{"formula": "Ga-Zn-O in the amorphous phase (Ga:Zn at. ratio 5:1)", "case": "O atom (of a hydroxyl; neighbours Ga at 1.90 Å (which has 4 O), Zn at 1.97 Å (4 O); H at 1.032 Å; 1.03 Å from the defect) at interstitial H (charge +1; as a hydroxyl; nearest metals Ga at 2.3 Å, Zn at 2.3 Å, Ga at 2.7 Å, Ga at 3.0 Å and Ga at 3.6 Å), broadening = 1 eV, energy calibrated to expt. ZnO peak", "xc": "LAK with a full core hole on r2SCAN geometries", "remark": "such values missed their lab check; a learned potential made the glass", "oxygen K-edge XAS onset (0.25 Mb cross-section threshold) [eV]": 533.38, "intensity-weighted mean energy of the O K-edge absorption (528–548 eV) [eV]": 539.70, "O K-edge XANES peak energy (peak 1 of 4) [eV]": 535.3, "energy position of oxygen K-edge XANES peak 2 of 4 [eV]": 537.9, "O K-edge XAS peak energy E_peak (3rd of 4) [eV]": 540.4, "energy position of peak 4 of 4 in the O K-edge X-ray absorption near-edge structure [eV]": 546.3}
{"formula": "amorphous phase of In-Ga-Zn-O with 1:3:6 cation stoichiometry", "case": "O atom (neighbours Ga at 1.88 Å (which has 4 O), Zn at 2.06 Å (4 O), Zn at 2.09 Å (4 O), In at 2.17 Å (5 O); 2.38 Å from the defect) at an O vacancy (charge +2; the missing O was bonded to 1 Ga and 3 Zn; nearest metals Zn at 2.2 Å, Ga at 2.3 Å, Zn at 2.5 Å, Zn at 2.6 Å and Ga at 3.1 Å), broadening = 1 eV, energy calibrated to expt. ZnO peak", "xc": "r2SCAN with half a core hole", "remark": "such values missed their lab check; a learned potential made the glass; includes a lasting rearrangement of the glass", "oxygen K-edge XAS onset (0.25 Mb cross-section threshold) [eV]": 532.17, "intensity-weighted mean energy of the O K-edge absorption (528–548 eV) [eV]": 538.80, "O K-edge XANES peak energy (peak 1 of 4) [eV]": 534.1, "energy position of oxygen K-edge XANES peak 2 of 4 [eV]": 537.3, "O K-edge XAS peak energy E_peak (3rd of 4) [eV]": 539.1, "energy position of peak 4 of 4 in the O K-edge X-ray absorption near-edge structure [eV]": 545.6}
{"formula": "In-Zn-O in the amorphous phase (In:Zn at. ratio 1:3)", "case": "O atom (neighbours Zn at 1.95 Å (which has 4 O), Zn at 2.12 Å (4 O), In at 2.19 Å (5 O), In at 2.35 Å (6 O); 2.2 Å from the defect) at an O vacancy (charge +2; the missing O was bonded to 1 In and 4 Zn; nearest metals Zn at 2.0 Å, Zn at 2.1 Å, Zn at 2.3 Å, In at 2.4 Å and Zn at 3.0 Å), broadening = 1 eV, energy calibrated to expt. ZnO peak", "xc": "LAK with a full core hole on r2SCAN geometries", "remark": "such values missed their lab check; a learned potential made the glass; includes a lasting rearrangement of the glass", "oxygen K-edge XAS onset (0.25 Mb cross-section threshold) [eV]": 531.51, "intensity-weighted mean energy of the O K-edge absorption (528–548 eV) [eV]": 538.09, "O K-edge XANES peak energy (peak 1 of 2) [eV]": 533.6, "energy position of oxygen K-edge XANES peak 2 of 2 [eV]": 535.6}
{"formula": "In-Zn-O in the amorphous phase (In:Zn at. ratio 1:2)", "case": "O atom (neighbours In at 2.04 Å (which has 5 O), In at 2.10 Å (6 O), In at 2.20 Å (5 O), Zn at 2.40 Å (5 O)), defect-free, melt-quenched sample 4, broadened by 1 eV, energy scale aligned to the experimental peak of ZnO", "xc": "r2SCAN with half a core hole", "remark": "such values missed their lab check; a learned potential made the glass", "oxygen K-edge XAS onset (0.25 Mb cross-section threshold) [eV]": 530.92, "intensity-weighted mean energy of the O K-edge absorption (528–548 eV) [eV]": 538.62, "O K-edge XANES peak energy (peak 1 of 4) [eV]": 533.3, "energy position of oxygen K-edge XANES peak 2 of 4 [eV]": 536.4, "O K-edge XAS peak energy E_peak (3rd of 4) [eV]": 541.2, "energy position of peak 4 of 4 in the O K-edge X-ray absorption near-edge structure [eV]": 544.9}
{"formula": "amorphous InGaZnO4 of low density (4.75 g/cm³)", "case": "O atom (neighbours Ga at 1.85 Å (which has 5 O), Ga at 1.90 Å (5 O), Ga at 1.91 Å (5 O)), defect-free, quenched sample 5, 1 eV broadening, energy scale calibrated to ZnO's measured peak", "xc": "r2SCAN with a full core hole", "remark": "such values missed their lab check; a learned potential made the glass", "oxygen K-edge XAS onset (0.25 Mb cross-section threshold) [eV]": 532.94, "intensity-weighted mean energy of the O K-edge absorption (528–548 eV) [eV]": 539.10, "O K-edge XANES peak energy (peak 1 of 3) [eV]": 534.9, "energy position of oxygen K-edge XANES peak 2 of 3 [eV]": 537.0, "O K-edge XAS peak energy E_peak (3rd of 3) [eV]": 546.5}
{"formula": "amorphous phase of In-Ga-Zn-O with 2:3:1 cation stoichiometry", "case": "O atom (neighbours Ga at 1.85 Å (which has 5 O), Ga at 2.08 Å (5 O), In at 2.22 Å (6 O)), defect-free, melt-quenched sample 6, broadened by 1 eV, energy scale aligned to the experimental peak of ZnO", "xc": "LAK with a full core hole on r2SCAN geometries", "remark": "such values missed their lab check; a learned potential made the glass", "oxygen K-edge XAS onset (0.25 Mb cross-section threshold) [eV]": 531.47, "intensity-weighted mean energy of the O K-edge absorption (528–548 eV) [eV]": 538.44, "O K-edge XANES peak energy (peak 1 of 3) [eV]": 533.1, "energy position of oxygen K-edge XANES peak 2 of 3 [eV]": 534.7, "O K-edge XAS peak energy E_peak (3rd of 3) [eV]": 538.6}
{"formula": "amorphous phase of In-Ga-Zn-O with 1:2:1 cation stoichiometry", "case": "O atom (neighbours Ga at 1.84 Å (which has 4 O), In at 2.02 Å (4 O), In at 2.32 Å (6 O)), defect-free, melt-quenched sample 6, broadened by 1 eV, energy scale aligned to the experimental peak of ZnO", "xc": "LAK with a full core hole on r2SCAN geometries", "remark": "such values missed their lab check; a learned potential made the glass", "oxygen K-edge XAS onset (0.25 Mb cross-section threshold) [eV]": 531.48, "intensity-weighted mean energy of the O K-edge absorption (528–548 eV) [eV]": 538.48, "O K-edge XANES peak energy (peak 1 of 4) [eV]": 532.9, "energy position of oxygen K-edge XANES peak 2 of 4 [eV]": 535.6, "O K-edge XAS peak energy E_peak (3rd of 4) [eV]": 537.5, "energy position of peak 4 of 4 in the O K-edge X-ray absorption near-edge structure [eV]": 540.9}
{"formula": "amorphous phase of In-Ga-Zn-O with 4:1:1 cation stoichiometry", "case": "O atom (of a hydroxyl; neighbours In at 2.11 Å (which has 6 O), In at 2.29 Å (6 O), In at 2.38 Å (6 O); H at 0.980 Å; 0.98 Å from the defect) at interstitial H (charge +1; as a hydroxyl; nearest metals In at 2.4 Å, In at 2.6 Å, In at 2.7 Å, Ga at 2.8 Å and Ga at 2.8 Å), broadening = 1 eV, energy calibrated to expt. ZnO peak", "xc": "LAK with a full core hole on r2SCAN geometries", "remark": "such values missed their lab check; a learned potential made the glass; includes a lasting rearrangement of the glass", "oxygen K-edge XAS onset (0.25 Mb cross-section threshold) [eV]": 533.39, "intensity-weighted mean energy of the O K-edge absorption (528–548 eV) [eV]": 539.45, "O K-edge XANES peak energy (peak 1 of 2) [eV]": 535.2, "energy position of oxygen K-edge XANES peak 2 of 2 [eV]": 539.5}
{"formula": "In-Zn-O in the amorphous phase (In:Zn at. ratio 1:5)", "case": "O atom (of a hydroxyl; neighbours Zn at 2.03 Å (which has 4 O), In at 2.24 Å (6 O), In at 2.26 Å (5 O); H at 1.011 Å; 1.01 Å from the defect) at interstitial H (charge +1; as a hydroxyl; nearest metals Zn at 2.3 Å, Zn at 2.4 Å, In at 2.5 Å, In at 2.7 Å and Zn at 2.9 Å), broadening = 1 eV, energy calibrated to expt. ZnO peak", "xc": "r2SCAN with a full core hole", "remark": "such values missed their lab check; a learned potential made the glass", "oxygen K-edge XAS onset (0.25 Mb cross-section threshold) [eV]": 533.00, "intensity-weighted mean energy of the O K-edge absorption (528–548 eV) [eV]": 539.52, "O K-edge XANES peak energy (peak 1 of 2) [eV]": 534.7, "energy position of oxygen K-edge XANES peak 2 of 2 [eV]": 539.6}
{"formula": "amorphous In2O3", "case": "O atom (neighbours In at 2.11 Å (which has 5 O), In at 2.15 Å (5 O), In at 2.19 Å (6 O)), defect-free, melt-quenched sample 7, broadened by 1 eV, energy scale aligned to the experimental peak of ZnO", "xc": "LAK with a full core hole on r2SCAN geometries", "remark": "such values missed their lab check; a learned potential made the glass", "oxygen K-edge XAS onset (0.25 Mb cross-section threshold) [eV]": 531.03, "intensity-weighted mean energy of the O K-edge absorption (528–548 eV) [eV]": 538.38, "O K-edge XANES peak energy (peak 1 of 2) [eV]": 532.8, "energy position of oxygen K-edge XANES peak 2 of 2 [eV]": 537.0}
{"formula": "amorphous In-Ga-Zn oxide (In:Ga:Zn = 3:2:1)", "case": "O atom (neighbours Ga at 1.84 Å (which has 4 O), Ga at 2.08 Å (6 O), In at 2.13 Å (4 O), In at 2.39 Å (6 O)), defect-free, quenched sample 5, 1 eV broadening, energy scale calibrated to ZnO's measured peak", "xc": "LAK with a full core hole on r2SCAN geometries", "remark": "such values missed their lab check; a learned potential made the glass", "oxygen K-edge XAS onset (0.25 Mb cross-section threshold) [eV]": 532.23, "intensity-weighted mean energy of the O K-edge absorption (528–548 eV) [eV]": 538.35, "O K-edge XANES peak energy (peak 1 of 3) [eV]": 534.1, "energy position of oxygen K-edge XANES peak 2 of 3 [eV]": 536.1, "O K-edge XAS peak energy E_peak (3rd of 3) [eV]": 538.4}
{"formula": "In-Zn-O in the amorphous phase (In:Zn at. ratio 1:1)", "case": "O atom (neighbours In at 2.02 Å (which has 5 O), In at 2.05 Å (5 O), Zn at 2.09 Å (5 O), Zn at 2.33 Å (5 O); 2.54 Å from the defect) at an O vacancy (charge +2; the missing O was bonded to 3 In and 1 Zn; nearest metals Zn at 1.8 Å, In at 2.5 Å, In at 2.7 Å, In at 2.7 Å and Zn at 3.0 Å), broadening = 1 eV, energy calibrated to expt. ZnO peak", "xc": "r2SCAN with a full core hole", "remark": "such values missed their lab check; a learned potential made the glass; includes a lasting rearrangement of the glass", "oxygen K-edge XAS onset (0.25 Mb cross-section threshold) [eV]": 531.35, "intensity-weighted mean energy of the O K-edge absorption (528–548 eV) [eV]": 538.55, "O K-edge XANES peak energy (peak 1 of 4) [eV]": 533.0, "energy position of oxygen K-edge XANES peak 2 of 4 [eV]": 536.5, "O K-edge XAS peak energy E_peak (3rd of 4) [eV]": 540.6, "energy position of peak 4 of 4 in the O K-edge X-ray absorption near-edge structure [eV]": 546.1}
{"formula": "amorphous Ga-Zn oxide (Ga:Zn = 1:5)", "case": "O atom (neighbours Zn at 1.96 Å (which has 4 O), Zn at 1.97 Å (4 O), Zn at 2.04 Å (4 O), Zn at 2.05 Å (4 O)), defect-free, quenched sample 6, 1 eV broadening, energy scale calibrated to ZnO's measured peak", "xc": "r2SCAN with a full core hole", "remark": "such values missed their lab check; a learned potential made the glass", "oxygen K-edge XAS onset (0.25 Mb cross-section threshold) [eV]": 532.15, "intensity-weighted mean energy of the O K-edge absorption (528–548 eV) [eV]": 538.51, "O K-edge XANES peak energy (peak 1 of 3) [eV]": 534.9, "energy position of oxygen K-edge XANES peak 2 of 3 [eV]": 541.7, "O K-edge XAS peak energy E_peak (3rd of 3) [eV]": 543.9}
{"formula": "amorphous phase of In-Ga-Zn-O with 4:2:3 cation stoichiometry", "case": "O atom (of a hydroxyl; neighbours Ga at 2.11 Å (which has 6 O), In at 2.18 Å (6 O), In at 2.51 Å (6 O); H at 1.008 Å; 1.01 Å from the defect) at interstitial H (charge +1; as a hydroxyl; nearest metals Ga at 2.5 Å, In at 2.5 Å, In at 2.6 Å, Ga at 2.7 Å and In at 2.8 Å), broadening = 1 eV, energy calibrated to expt. ZnO peak", "xc": "LAK with a full core hole on r2SCAN geometries", "remark": "such values missed their lab check; a learned potential made the glass", "oxygen K-edge XAS onset (0.25 Mb cross-section threshold) [eV]": 533.08, "intensity-weighted mean energy of the O K-edge absorption (528–548 eV) [eV]": 539.35, "E_peak of the O K-edge absorption (single peak) [eV]": 539.9}
{"formula": "In-Ga-O in the amorphous phase (In:Ga at. ratio 3:1)", "case": "O atom (neighbours In at 2.07 Å (which has 4 O), Ga at 2.11 Å (6 O), In at 2.17 Å (6 O), In at 2.21 Å (5 O)), defect-free, melt-quenched sample 7, broadened by 1 eV, energy scale aligned to the experimental peak of ZnO", "xc": "LAK with a full core hole on r2SCAN geometries", "remark": "such values missed their lab check; a learned potential made the glass", "oxygen K-edge XAS onset (0.25 Mb cross-section threshold) [eV]": 531.75, "intensity-weighted mean energy of the O K-edge absorption (528–548 eV) [eV]": 538.31, "O K-edge XANES peak energy (peak 1 of 4) [eV]": 533.7, "energy position of oxygen K-edge XANES peak 2 of 4 [eV]": 535.7, "O K-edge XAS peak energy E_peak (3rd of 4) [eV]": 538.8, "energy position of peak 4 of 4 in the O K-edge X-ray absorption near-edge structure [eV]": 543.6}
{"formula": "amorphous In-Ga-Zn oxide (In:Ga:Zn = 10:1:1)", "case": "O atom (of those within 4 Å) whose 1s level changes most at an O vacancy (charge +2)", "xc": "r2SCAN with half a core hole", "remark": "such values missed their lab check; a learned potential made the glass; some sites aren't minima in HSE06; some sites include a lasting rearrangement of the glass", "33-site average of the O K-shell photoabsorption threshold Eth (0.25 Mb crossing, 1 eV smearing, calibrated to the experimental ZnO peak position) [eV]": 531.10, "minimum O K-edge absorption onset over 33 sites (cross-section threshold 0.25 Mb, 1 eV broadening, calibrated to the measured ZnO peak) [eV]": 530.19, "maximum O K-edge absorption onset over 33 sites (cross-section threshold 0.25 Mb, 1 eV broadening, calibrated to the measured ZnO peak) [eV]": 532.00, "variability (1 SD) of the O K-edge absorption threshold across 33 sites [eV]": 0.43, "onset energy E_onset of the O K absorption edge at 0.25 Mb (average of the 3 sites with a first coordination shell of 2 In, 1 Ga and 1 Zn, 1 eV broadening, calibrated against the measured ZnO peak) [eV]": 531.69, "O K-edge XAS onset energy averaged over the 6 sites coordinated by 3 In (at a cross section of 0.25 Mb, broadened by 1 eV, aligned to the experimental ZnO peak) [eV]": 530.73}
{"formula": "amorphous In-Ga-Zn oxide (In:Ga:Zn = 3:1:2)", "case": "O atom (neighbours Ga at 1.86 Å (which has 4 O), In at 2.09 Å (5 O), In at 2.13 Å (5 O)), defect-free, quenched sample 5, 1 eV broadening, energy scale calibrated to ZnO's measured peak", "xc": "r2SCAN with half a core hole", "remark": "such values missed their lab check; a learned potential made the glass", "oxygen K-edge XAS onset (0.25 Mb cross-section threshold) [eV]": 531.64, "intensity-weighted mean energy of the O K-edge absorption (528–548 eV) [eV]": 538.71, "O K-edge XANES peak energy (peak 1 of 3) [eV]": 535.0, "energy position of oxygen K-edge XANES peak 2 of 3 [eV]": 537.3, "O K-edge XAS peak energy E_peak (3rd of 3) [eV]": 540.0}
{"formula": "In-Zn-O in the amorphous phase (In:Zn at. ratio 2:1)", "case": "O atom (neighbours Zn at 1.98 Å (which has 4 O), In at 2.15 Å (5 O), In at 2.21 Å (6 O), In at 2.22 Å (5 O)), defect-free, melt-quenched sample 8, broadened by 1 eV, energy scale aligned to the experimental peak of ZnO", "xc": "r2SCAN with half a core hole", "remark": "such values missed their lab check; a learned potential made the glass", "oxygen K-edge XAS onset (0.25 Mb cross-section threshold) [eV]": 531.64, "intensity-weighted mean energy of the O K-edge absorption (528–548 eV) [eV]": 538.32, "O K-edge XANES peak energy (peak 1 of 2) [eV]": 534.2, "energy position of oxygen K-edge XANES peak 2 of 2 [eV]": 537.5}
{"formula": "In-Ga-O in the amorphous phase (In:Ga at. ratio 1:5)", "case": "O atom (neighbours Ga at 1.93 Å (which has 4 O), Ga at 1.96 Å (4 O), Ga at 2.00 Å (5 O); 1.98 Å from the defect) at an O vacancy (charge +2; the missing O was bonded to 3 Ga; nearest metals Ga at 1.8 Å, Ga at 2.0 Å, Ga at 2.3 Å, Ga at 2.5 Å and Ga at 3.2 Å), broadening = 1 eV, energy calibrated to expt. ZnO peak", "xc": "LAK with a full core hole on r2SCAN geometries", "remark": "such values missed their lab check; a learned potential made the glass; includes a lasting rearrangement of the glass", "oxygen K-edge XAS onset (0.25 Mb cross-section threshold) [eV]": 532.53, "intensity-weighted mean energy of the O K-edge absorption (528–548 eV) [eV]": 538.37, "O K-edge XANES peak energy (peak 1 of 2) [eV]": 534.0, "energy position of oxygen K-edge XANES peak 2 of 2 [eV]": 538.1}
{"formula": "Ga-Zn-O in the amorphous phase (Ga:Zn at. ratio 1:2)", "case": "O atom (neighbours Ga at 1.87 Å (which has 4 O), Zn at 1.94 Å (4 O), Zn at 2.02 Å (4 O), Zn at 2.06 Å (4 O)), defect-free, melt-quenched sample 6, broadened by 1 eV, energy scale aligned to the experimental peak of ZnO", "xc": "r2SCAN with a full core hole", "remark": "such values missed their lab check; a learned potential made the glass", "oxygen K-edge XAS onset (0.25 Mb cross-section threshold) [eV]": 532.84, "intensity-weighted mean energy of the O K-edge absorption (528–548 eV) [eV]": 538.58, "O K-edge XANES peak energy (peak 1 of 2) [eV]": 535.1, "energy position of oxygen K-edge XANES peak 2 of 2 [eV]": 538.1}
{"formula": "Ga-Zn-O in the amorphous phase (Ga:Zn at. ratio 2:1)", "case": "O atom (of a hydroxyl; neighbours Zn at 1.91 Å (which has 4 O), Ga at 2.03 Å (5 O); H at 0.974 Å; 0.97 Å from the defect) at interstitial H (charge +1; as a hydroxyl; nearest metals Zn at 2.4 Å, Zn at 2.5 Å, Ga at 2.6 Å, Zn at 2.7 Å and Ga at 3.0 Å), broadening = 1 eV, energy calibrated to expt. ZnO peak", "xc": "LAK with a full core hole on r2SCAN geometries", "remark": "such values missed their lab check; a learned potential made the glass; includes a lasting rearrangement of the glass", "oxygen K-edge XAS onset (0.25 Mb cross-section threshold) [eV]": 533.49, "intensity-weighted mean energy of the O K-edge absorption (528–548 eV) [eV]": 539.37, "O K-edge XANES peak energy (peak 1 of 2) [eV]": 536.6, "energy position of oxygen K-edge XANES peak 2 of 2 [eV]": 543.5}
{"formula": "amorphous In-Ga-Zn oxide (In:Ga:Zn = 2:1:3)", "case": "O atom (of a hydroxyl; neighbours Ga at 1.91 Å (which has 4 O), Zn at 2.23 Å (5 O), In at 2.30 Å (6 O); H at 1.012 Å; 1.01 Å from the defect) at interstitial H (charge +1; as a hydroxyl; nearest metals Ga at 2.2 Å, Zn at 2.4 Å, Zn at 2.6 Å, Ga at 2.9 Å and In at 2.9 Å), 1 eV broadening, energy scale calibrated to ZnO's measured peak", "xc": "r2SCAN with half a core hole", "remark": "such values missed their lab check; a learned potential made the glass", "oxygen K-edge XAS onset (0.25 Mb cross-section threshold) [eV]": 533.60, "intensity-weighted mean energy of the O K-edge absorption (528–548 eV) [eV]": 540.12, "O K-edge XANES peak energy (peak 1 of 2) [eV]": 536.2, "energy position of oxygen K-edge XANES peak 2 of 2 [eV]": 539.7}
{"formula": "amorphous Ga2O3", "case": "O atom (neighbours Ga at 1.81 Å (which has 4 O), Ga at 1.82 Å (4 O), Ga at 1.92 Å (3 O); 3.01 Å from the defect) at an O vacancy (charge 0; the missing O was bonded to 3 Ga; nearest metals Ga at 1.6 Å, Ga at 1.6 Å, Ga at 2.7 Å, Ga at 3.1 Å and Ga at 3.6 Å), broadening = 1 eV, energy calibrated to expt. ZnO peak", "xc": "LAK with a full core hole on r2SCAN geometries", "remark": "such values missed their lab check; a learned potential made the glass", "oxygen K-edge XAS onset (0.25 Mb cross-section threshold) [eV]": 532.91, "intensity-weighted mean energy of the O K-edge absorption (528–548 eV) [eV]": 539.01, "O K-edge XANES peak energy (peak 1 of 2) [eV]": 536.0, "energy position of oxygen K-edge XANES peak 2 of 2 [eV]": 546.2}
{"formula": "In-Ga-O in the amorphous phase (In:Ga at. ratio 1:2)", "case": "O atom (neighbours Ga at 1.85 Å (which has 5 O), Ga at 1.85 Å (4 O), Ga at 1.98 Å (5 O)), defect-free, melt-quenched sample 2, broadened by 1 eV, energy scale aligned to the experimental peak of ZnO", "xc": "r2SCAN with half a core hole", "remark": "such values missed their lab check; a learned potential made the glass", "oxygen K-edge XAS onset (0.25 Mb cross-section threshold) [eV]": 533.05, "intensity-weighted mean energy of the O K-edge absorption (528–548 eV) [eV]": 539.21, "O K-edge XANES peak energy (peak 1 of 3) [eV]": 537.2, "energy position of oxygen K-edge XANES peak 2 of 3 [eV]": 540.8, "O K-edge XAS peak energy E_peak (3rd of 3) [eV]": 546.8}
{"formula": "amorphous phase of In-Ga-Zn-O with 2:1:2 cation stoichiometry", "case": "O atom (neighbours Zn at 1.93 Å (which has 4 O), In at 2.04 Å (5 O), In at 2.20 Å (6 O)), defect-free, melt-quenched sample 6, broadened by 1 eV, energy scale aligned to the experimental peak of ZnO", "xc": "r2SCAN with half a core hole", "remark": "such values missed their lab check; a learned potential made the glass", "oxygen K-edge XAS onset (0.25 Mb cross-section threshold) [eV]": 531.08, "intensity-weighted mean energy of the O K-edge absorption (528–548 eV) [eV]": 538.41, "O K-edge XANES peak energy (peak 1 of 4) [eV]": 535.9, "energy position of oxygen K-edge XANES peak 2 of 4 [eV]": 539.3, "O K-edge XAS peak energy E_peak (3rd of 4) [eV]": 542.4, "energy position of peak 4 of 4 in the O K-edge X-ray absorption near-edge structure [eV]": 545.1}
{"formula": "amorphous phase of In-Ga-Zn-O with 5:1:3 cation stoichiometry", "case": "O atom (neighbours Zn at 1.90 Å (which has 4 O), In at 2.07 Å (5 O), In at 2.11 Å (5 O); 2.89 Å from the defect) at an O vacancy (charge +2; the missing O was bonded to 3 In and 1 Zn; nearest metals Zn at 2.1 Å, In at 2.5 Å, In at 2.6 Å, In at 2.8 Å and Zn at 3.1 Å), broadening = 1 eV, energy calibrated to expt. ZnO peak", "xc": "r2SCAN with half a core hole", "remark": "such values missed their lab check; a learned potential made the glass; includes a lasting rearrangement of the glass", "oxygen K-edge XAS onset (0.25 Mb cross-section threshold) [eV]": 530.81, "intensity-weighted mean energy of the O K-edge absorption (528–548 eV) [eV]": 538.70, "O K-edge XANES peak energy (peak 1 of 4) [eV]": 532.5, "energy position of oxygen K-edge XANES peak 2 of 4 [eV]": 535.0, "O K-edge XAS peak energy E_peak (3rd of 4) [eV]": 539.0, "energy position of peak 4 of 4 in the O K-edge X-ray absorption near-edge structure [eV]": 543.9}
{"formula": "amorphous phase of In-Ga-Zn-O with 1:4:1 cation stoichiometry", "case": "O atom (neighbours Ga at 1.83 Å (which has 5 O), Ga at 1.86 Å (4 O), Zn at 2.06 Å (5 O)), defect-free, melt-quenched sample 1, broadened by 1 eV, energy scale aligned to the experimental peak of ZnO", "xc": "LAK with a full core hole on r2SCAN geometries", "remark": "such values missed their lab check; a learned potential made the glass", "oxygen K-edge XAS onset (0.25 Mb cross-section threshold) [eV]": 532.41, "intensity-weighted mean energy of the O K-edge absorption (528–548 eV) [eV]": 538.69, "O K-edge XANES peak energy (peak 1 of 2) [eV]": 534.4, "energy position of oxygen K-edge XANES peak 2 of 2 [eV]": 539.9}
{"formula": "amorphous phase of In-Ga-Zn-O with 5:1:6 cation stoichiometry", "case": "O atom (neighbours Ga at 1.85 Å (which has 4 O), Zn at 1.97 Å (4 O), Zn at 2.10 Å (4 O), In at 2.24 Å (6 O); 3.59 Å from the defect) at an O vacancy (charge 0; the missing O was bonded to 2 In and 2 Zn; nearest metals In at 1.8 Å, In at 1.9 Å, Zn at 2.0 Å, Zn at 2.6 Å and Ga at 3.7 Å), broadening = 1 eV, energy calibrated to expt. ZnO peak", "xc": "LAK with a full core hole on r2SCAN geometries", "remark": "such values missed their lab check; a learned potential made the glass", "oxygen K-edge XAS onset (0.25 Mb cross-section threshold) [eV]": 532.46, "intensity-weighted mean energy of the O K-edge absorption (528–548 eV) [eV]": 538.56, "O K-edge XANES peak energy (peak 1 of 2) [eV]": 535.7, "energy position of oxygen K-edge XANES peak 2 of 2 [eV]": 537.8}
{"formula": "amorphous In-Ga-Zn oxide (In:Ga:Zn = 1:3:2)", "case": "O atom (neighbours Ga at 1.84 Å (which has 4 O), Ga at 1.87 Å (4 O), In at 2.15 Å (5 O)), defect-free, quenched sample 6, 1 eV broadening, energy scale calibrated to ZnO's measured peak", "xc": "r2SCAN with a full core hole", "remark": "such values missed their lab check; a learned potential made the glass", "oxygen K-edge XAS onset (0.25 Mb cross-section threshold) [eV]": 532.79, "intensity-weighted mean energy of the O K-edge absorption (528–548 eV) [eV]": 538.60, "O K-edge XANES peak energy (peak 1 of 2) [eV]": 534.3, "energy position of oxygen K-edge XANES peak 2 of 2 [eV]": 536.7}
{"formula": "In-Ga-O in the amorphous phase (In:Ga at. ratio 2:1)", "case": "O atom (of a hydroxyl; neighbours Ga at 1.91 Å (which has 4 O), Ga at 1.95 Å (5 O); H at 1.016 Å; 1.02 Å from the defect) at interstitial H (charge +1; as a hydroxyl; nearest metals Ga at 2.3 Å, Ga at 2.5 Å, In at 2.7 Å, In at 3.1 Å and In at 3.3 Å), broadening = 1 eV, energy calibrated to expt. ZnO peak", "xc": "LAK with a full core hole on r2SCAN geometries", "remark": "such values missed their lab check; a learned potential made the glass; includes a lasting rearrangement of the glass", "oxygen K-edge XAS onset (0.25 Mb cross-section threshold) [eV]": 533.75, "intensity-weighted mean energy of the O K-edge absorption (528–548 eV) [eV]": 540.06, "O K-edge XANES peak energy (peak 1 of 2) [eV]": 535.3, "energy position of oxygen K-edge XANES peak 2 of 2 [eV]": 539.5}
{"formula": "In-Ga-O in the amorphous phase (In:Ga at. ratio 1:1)", "case": "O atom (neighbours Ga at 1.84 Å (which has 4 O), Ga at 1.88 Å (3 O), In at 2.17 Å (6 O); 2.49 Å from the defect) at an O vacancy (charge 0; the missing O was bonded to 1 In and 2 Ga; nearest metals Ga at 1.5 Å, In at 1.6 Å, Ga at 2.6 Å, Ga at 3.3 Å and In at 3.4 Å), broadening = 1 eV, energy calibrated to expt. ZnO peak", "xc": "r2SCAN with half a core hole", "remark": "such values missed their lab check; a learned potential made the glass", "oxygen K-edge XAS onset (0.25 Mb cross-section threshold) [eV]": 532.16, "intensity-weighted mean energy of the O K-edge absorption (528–548 eV) [eV]": 539.12, "O K-edge XANES peak energy (peak 1 of 2) [eV]": 535.1, "energy position of oxygen K-edge XANES peak 2 of 2 [eV]": 539.1}
{"formula": "amorphous In-Zn oxide (In:Zn = 5:1)", "case": "O atom (neighbours In at 2.07 Å (which has 6 O), In at 2.07 Å (6 O), In at 2.15 Å (6 O)), defect-free, quenched sample 2, 1 eV broadening, energy scale calibrated to ZnO's measured peak", "xc": "r2SCAN with a full core hole", "remark": "such values missed their lab check; a learned potential made the glass", "oxygen K-edge XAS onset (0.25 Mb cross-section threshold) [eV]": 531.41, "intensity-weighted mean energy of the O K-edge absorption (528–548 eV) [eV]": 537.97, "O K-edge XANES peak energy (peak 1 of 4) [eV]": 533.6, "energy position of oxygen K-edge XANES peak 2 of 4 [eV]": 537.7, "O K-edge XAS peak energy E_peak (3rd of 4) [eV]": 540.0, "energy position of peak 4 of 4 in the O K-edge X-ray absorption near-edge structure [eV]": 543.3}